crystal	space group	functional	DOS at EF [per eV per atom]
orthorhombic BaBi₃Pd₅	No. 63	DFT (r2SCAN)	0.43
monoclinic Ni₈Si₃Y	No. 15	DFT (r2SCAN)	0.68
orthorhombic GeNbZr	No. 62	DFT (r2SCAN)	0.51
monoclinic Se₃V₂	No. 11	DFT (r2SCAN)	0.036
Mg8In	I4/mmm	DFT (r2SCAN)	0.36
rhombohedral ordered La₂AgGa₀.₅Al₀.₅	No. 166	DFT (r2SCAN)	0.89
monoclinic Ga₂PdSn	No. 11	DFT (r2SCAN)	0.35
orthorhombic BaRh₂Si	No. 59	DFT (r2SCAN)	0.35
Y2Fe	I4/mmm	r²SCAN+rVV10	1.13
orthorhombic HfPtY	No. 62	DFT (r2SCAN)	0.69
Pd8Sb2P	C2/m	DFT (r2SCAN)	0.38
TiPtAu	P4/nmm	DFT (r2SCAN)	0.41
monoclinic AsO₃₃Ta₁₂	No. 5	DFT (r2SCAN)	0.17
SbAs3	Pmmn	DFT (r2SCAN)	0.070
tetragonal MnNb₃Ta₄	No. 123	DFT (r2SCAN)	1.04
tetragonal Ga₂TiZn	No. 123	DFT (r2SCAN)	0.26
orthorhombic C₂GaV₅	No. 71	DFT (r2SCAN)	0.39
orthorhombic BaGe₄LaNi₂	No. 38	DFT (r2SCAN)	0.47
CaMnRuO6	P312	r²SCAN+U	0.50
rhombohedral AlNb₆Ti₈	No. 148	DFT (r2SCAN)	0.93
orthorhombic CrNiP₂	No. 26	DFT (r2SCAN)	0.31
tetragonal FeIn₅Sc	No. 123	DFT (r2SCAN)	0.32
Y3Co7Al2	R-3m	DFT (r2SCAN)	0.62
Ba2GaAmSe5	P-1	r²SCAN+rVV10	0.21
Sr2Ca2Ni3C5	C2/m	DFT (r2SCAN)	0.19
tetragonal GaGe₄Sr₂Zn₃	No. 115	DFT (r2SCAN)	0.16
orthorhombic AgAu₃Ba₂	No. 69	DFT (r2SCAN)	0.31
rhombohedral Li₅Sn₂	No. 166	DFT (r2SCAN)	0.15
triclinic BiMg₂Sn	No. 1	r²SCAN+rVV10	0.053
orthorhombic Al₅Zr₃	No. 63	DFT (r2SCAN)	0.33
tetragonal GaMoRu₂	No. 123	DFT (r2SCAN)	0.57
monoclinic Ge₃Pd₅	No. 15	DFT (r2SCAN)	0.33